We ran r2SCAN on a (116) slab of BeZnGe2As4 [P-42c, No. 112] and found that its surface energy is 0.8 J/m2.
When the (001) surface of CuSiO3 [P-1] is calculated with r²SCAN+U+rVV10, the surface energy is 0.9 J/m2.
We ran r2SCAN on a (0001) slab of Mg2Ni2Ta2O9 (magnesium nickel tantalum oxide) [P-3c1, No. 165] and found that its surface energy is 1.1 J/m2.
When a (311) slab of Bi2O5 (bismuth oxide) [C2/c, No. 15] is calculated with r2SCAN, the surface energy is 0.4 J/m2.
We ran r²SCAN+rVV10 on a (100) slab of TlAgZnSiS4 [I-4, No. 82] and found that its surface energy is 0.4 J/m2.
We ran r2SCAN on a (40-1) slab of Ta5C3N [Cm, No. 8] and found that its surface energy is 2.0 J/m2.
When the (100) surface of Ca3Ta2O8 [P-1] is calculated with r2SCAN, the surface energy is 0.9 J/m2.
We ran PBEsol on the (100) surface of ScNi4Si [Cmmm] (no spin) and found that its surface energy is 2.2 J/m2.
We ran r2SCAN on a (100) slab of intermetallic Li8BaPt4 [I4/mmm, No. 139] and found that its surface energy is 0.8 J/m2.
When a (001) slab of aluminum phosphide [P2/m, No. 10] is calculated with r2SCAN, the surface energy is 0.4 J/m2.
When a (131) slab of Hg5Cd12GeSe6S12 [Cm, No. 8] is calculated with r²SCAN+rVV10, the surface energy is 0.4 J/m2.
We ran r2SCAN on the (111) surface of InGaF4 [P21/c] and found that its surface energy is 0.4 J/m2.
When the (11-20) surface of Y5Ge3C [P63/mcm] is calculated with r2SCAN, the surface energy is 1.2 J/m2.
When a (01-15) slab of Ga4Ti7O16 (gallium titanium oxide) [R-3m, No. 166] is calculated with r2SCAN, the surface energy is 0.6 J/m2.
We ran r2SCAN on a (20-25) slab of intermetallic Lu2CuAl3 [R-3m, No. 166] and found that its surface energy is 1.6 J/m2.
When a (031) slab of PbY2O5 (lead yttrium oxide) [Pnma, No. 62] is calculated with r2SCAN, the surface energy is 0.8 J/m2.
When a (112) slab of intermetallic NbPd2 [I4/mmm, No. 139] is calculated with r2SCAN, the surface energy is 2.1 J/m2.
When a (10-10) slab of breithauptite (nickel antimonide) (NM calculation) is calculated with PBEsol, the surface energy is 1.0 J/m2.
When the (11-20) surface of SnONH [R3m] is calculated with r²SCAN+rVV10, the surface energy is 1.6 J/m2.
We ran r2SCAN on a (010) slab of intermetallic Nb4PtZn2 [Cmmm, No. 65] and found that its surface energy is 2.3 J/m2.
When a (10-11) slab of AlTaN2 (aluminum tantalum nitride) [P63/mmc, No. 194] is calculated with r2SCAN, the surface energy is 2.8 J/m2.
We ran r2SCAN on the (111) surface of TaPt [Pmma] and found that its surface energy is 2.4 J/m2.
When the (101) surface of V6WRu [I4/mmm] is calculated with r2SCAN, the surface energy is 3.2 J/m2.
We ran r2SCAN on a (101) slab of Lu6Mg5Ge5O24 [I-42d, No. 122] (remark: may be polar) and found that its surface energy is 1.7 J/m2.